DFT results

Crystal; Symmetry; Method; Remark; Magnetic moment per atom [μ_B/atom]
Mg7Hg7ZnTcSe8S8; Pm; r²SCAN+rVV10; -; 0.00
monoclinic beryllium sulfide (BeS); P2₁, No. 4; r2SCAN; -; 0.00
monoclinic Sr₄Ce₄O₁₁(O₂); Pm, No. 6; r2SCAN; -; 0.00
monoclinic cobalt iridium silicide (CoIrSi₂); P2₁/m, No. 11; r2SCAN; -; 0.00
Zn2VN3; Cmc21; r2SCAN; -; 0.00
Mg3TeO6; C2/c; r2SCAN; -; 0.00
cubic intermetallic RbPd₂; Fd-3m, No. 227; PBEsol; -; 0.00
Sr7MgBe13As14; P3; r2SCAN; -; 0.00
orthorhombic barium cadmium telluride (BaCdTe₂); Pnma, No. 62; r2SCAN; -; 0.00
CaHgSn2P2; P-3m1; r2SCAN; -; 0.00
tetragonal ordered PbZr₀.₅Ti₀.₅O₃; P4mm, No. 99; r2SCAN; -; 0.00
hexagonal intermetallic ScAu₂Al; P6₃/mmc, No. 194; revTPSS; -; 0.00
hexagonal cesium samarium sulfide (CsSmS₂); P6₃/mmc, No. 194; r2SCAN; 4f moments left out; 0.00
orthorhombic cesium telluride (Cs₂Te₂); Cmce, No. 64; r²SCAN+rVV10; -; 0.00
orthorhombic cesium copper zirconium selenide (CsCuZrSe₃); Cmcm, No. 63; r2SCAN; -; 0.00
tetragonal intermetallic Pt₈Pb; I4/mmm, No. 139; r2SCAN; -; 0.00
tetragonal lithium zirconium palladium nitride (LiZr₃Pd₂N); P4/mmm, No. 123; r2SCAN; -; 0.00
tetragonal silver copper vanadium telluride (AgCu₂VTe₄); P-42m, No. 111; r²SCAN+rVV10; -; 0.00
KAgGeF6; P312; HSE06; -; 0.00
cubic intermetallic Y₃Al; Pm-3m, No. 221; r2SCAN; -; 0.36
FeCo2Pd3; Cmmm; r2SCAN; -; 1.38
tetragonal Hf₂₆Ta₂Mo₄C₁₉N₁₃; P4/mmm, No. 123; r2SCAN; -; 0.00
rhombohedral Ca₆Cd₂As₂S₅; R-3m, No. 166; r2SCAN; -; 0.00
Bi4Te5S; Cm; vdW-DF-cx; -; 0.00